When CdMg₂O₃ (space group Immm) (biaxially strained by +3% in the (001) plane, cell otherwise fixed) is calculated with optB88-vdW, the hole mass (harmonic mean over directions) is 1.299 m_e, the energy relative to the unstrained cell is 19.92 meV/atom and the mean in-plane stress, positive in tension is 8.978 GPa.